| Compound | Symmetry | Case | Functional | Volume [Å³/atom] |
|---|---|---|---|---|
| Cs2Li4BrCl5 | I-42m | - | PET-OMAD-S (machine-learned potential) | 25.2 |
| Mg4ZnO5 | R-3m | (0001) in-plane biaxial strain of -1.6% | PET-OMAD-S (machine-learned potential) | 9.2 |